Calculated properties

compound & space group & system & method & remark & substitution energy [eV] \\
\hline
Na3Ca3AlP4 & #186 & substitutional selenium on the phosphorus site (Se_P) (4-fold site), 1 of 16 replaced & GGA-PBEsol & - & -0.4 \\
CrPt4Cu3 & #12 & substitutional gold on the copper site (Au_Cu) (next to 4 Cr and 8 Pt), 1 of 12 replaced & r²SCAN & - & 0.7 \\
BaIrGe & P213 & Cs substituting for Ba, 1 in 8 & r²SCAN & - & 2.2 \\
Ni5Al3 & #65 & substitutional gold on the nickel site (Au_Ni) (next to 6 Al and 6 Ni), 1 of 20 replaced & r²SCAN & - & 0.8 \\
La2NTe & Cccm & Br substituting for Te, 1 in 8 & PET-OMat-S (machine-learned potential) & - & -0.1 \\
K2CuVS4 & #70 & substitutional phosphorus on the sulfur site (P_S), 1 of 16 replaced & GGA-PBEsol & - & 2.3 \\
LiLa2FeO6 & #148 & substitutional selenium on the iron site (Se_Fe), 1 of 4 replaced & N12 & not the ground state & 0.3 \\
ScZr2Rh4Zn & #166 & substitutional gold on the zinc site (Au_Zn), 1 of 4 replaced & PET-MAD-S 1.6 (machine-learned potential) & - & 0.3 \\
Mg3CdSn2O8 & #12 & substitutional aluminum on the tin site (Al_Sn), 1 of 4 replaced & DFT-LDA & doubtful: it includes the strain energy of another functional's geometry & -1.8 \\
Zr3SSe4Te & P3m1 & As substituting for S, 1 in 4 & r²SCAN+rVV10 & - & 2.2 \\
In8PAs6Sb & #42 & substitutional aluminum on the indium site (Al_In) (next to 2 As, 1 P and 1 Sb), 1 of 16 replaced & r²SCAN & - & -0.4 \\
V3Co & #223 & substitutional manganese on the vanadium site (Mn_V), 1 of 24 replaced & GGA-PBEsol & - & 0.1 \\